First-principles data

Q: What does ωB97M-V/SMD//B3LYP-D4 give for the first transition state in the aqueous cleavage of the Si-N bond of Si(NH2)2F-N(SiH3)2 (a cluster model of silicon nitride) by H2PO4⁻ (3 further explicit waters, etchant at 1 mol/L, associative path; at this point: Si-O forms and H transfer)?
A: The Si-N Wiberg bond order (bond to the leaving group) is 0.76, the intrinsic atomic orbital charge on the central Si is 1.81 e, the intrinsic atomic orbital charge on the leaving N is -1.32 e and the Si-O Wiberg bond order (forming bond) is 0.17.

Q: What does ωB97M-V/SMD//B3LYP-D4 give for the second transition state in the aqueous cleavage of the Si-N bond of SiF3-N(SiH3)2 (a cluster model of silicon nitride) by water (no further explicit waters, etchant at 1 mol/L, associative path; at this point: H transfer)?
A: The Si-N Wiberg bond order (bond to the leaving group) is 0.52, the intrinsic atomic orbital charge on the central Si is 2.02 e and the intrinsic atomic orbital charge on the leaving N is -1.28 e.

Task: estimate the ωB97M-V/SMD//B3LYP-D4 result for the earliest transition state on the aqueous HF2⁻ + NH4⁺ reaction path that cleaves the Si-N bond of the silicon nitride cluster Si(NHSiH3)2(NH2)-NHSiH3 (3 further explicit waters, etchant at 1 mol/L, its parts already together, associative path; at this point: Si-F forms).
Answer: Si-N Wiberg bond order (bond to the leaving group) 0.72, intrinsic atomic orbital charge on the central Si 1.75 e, intrinsic atomic orbital charge on the leaving N -1.19 e and Si-F Wiberg bond order (forming bond) 0.17

Q: What does ωB97M-V/SMD//B3LYP-D4 give for the third intermediate in the aqueous cleavage of the Si-N bond of Si(NH2)2(OH)-N(SiH3)2 (a cluster model of silicon nitride) by F⁻ with NH4⁺ (3 further explicit waters, etchant at 1 mol/L, its parts already together, associative path; at this point: adduct)?
A: The Si-N Wiberg bond order (bond to the leaving group) is 0.59, the intrinsic atomic orbital charge on the central Si is 1.78 e, the intrinsic atomic orbital charge on the leaving N is -1.33 e and the Si-F Wiberg bond order (new bond) is 0.45.

Task: estimate the ωB97M-V/SMD//B3LYP-D4 result for the transition state of the first step of aqueous silicon–nitrogen bond cleavage by HF in the silicon nitride model compound Si(NH2)3–NH2 (no further explicit waters, etchant at 1 mol/L, associative path; at this point: Si-F forms and H transfer).
Answer: Si-N Wiberg bond order (bond to the leaving group) 0.50, intrinsic atomic orbital charge on the central Si 1.76 e, intrinsic atomic orbital charge on the leaving N -0.79 e and Si-F Wiberg bond order (forming bond) 0.15

Q: What does ωB97M-V/SMD//B3LYP-D4 give for the third intermediate in the aqueous cleavage of the Si-N bond of Si(NH2)(OH)2-NH2 (a cluster model of silicon nitride) by HF with HCl (3 further explicit waters, etchant at 1 mol/L, its parts already together, associative path; at this point: adduct)?
A: The Si-N Wiberg bond order (bond to the leaving group) is 0.47, the intrinsic atomic orbital charge on the central Si is 1.90 e, the intrinsic atomic orbital charge on the leaving N is -0.77 e and the Si-F Wiberg bond order (new bond) is 0.58.

Task: estimate the ωB97M-V/SMD//B3LYP-D4 result for the third intermediate (INT3) in the aqueous cleavage of the Si-N bond of SiF3-NHSiH3, a silicon nitride cluster model, by the HF2⁻ anion (2 further explicit waters, etchant at 1 mol/L, associative path; at this point: adduct).
Answer: Si-N Wiberg bond order (bond to the leaving group) 0.42, intrinsic atomic orbital charge on the central Si 1.97 e, intrinsic atomic orbital charge on the leaving N -0.94 e and Si-O Wiberg bond order (new bond) 0.50

Task: estimate the ωB97M-V/SMD//B3LYP-D4 result for the seventh intermediate in the aqueous cleavage of the Si-N bond of SiF2-NH in the ring SiF2NH(SiH2NH)2 (a cluster model of silicon nitride) by water (helped by H3PO4) (3 further explicit waters, etchant at 1 mol/L, associative path; at this point: adduct).
Answer: Si-N Wiberg bond order (bond to the leaving group) 0.52, intrinsic atomic orbital charge on the central Si 1.89 e, intrinsic atomic orbital charge on the leaving N -0.96 e and Si-O Wiberg bond order (new bond) 0.75